{"compound": "Fe₃RuPt₈", "space_group": "No. 12", "method": "SevenNet-l3i5 (machine-learned potential)", "remark": "not the ground state; doubtful: it relaxed to a cell whose proportions differ from the given one's by over 8%", "Θ_D (elastic) [K]": 262.0}
{"compound": "Mg₂PdZn", "space_group": "No. 71", "method": "HSE06", "calculated VBM–CBM gap [eV]": 0.00}
{"compound": "LuCoIrGe₂", "space_group": "No. 119", "system": "+0.75% biaxial strain in the (001) plane", "method": "PET-OMat-S (machine-learned potential)", "energy difference ΔE with respect to the unstrained lattice [meV per atom]": 1.326, "average of the two in-plane principal stresses (tension taken as positive) [GPa]": 1.688}
{"compound": "BiSbTe3", "space_group": "P2/m", "system": "at 1.5 GPa", "method": "HSE06+D3(BJ)", "calculated minimum direct energy gap [eV]": 0.289}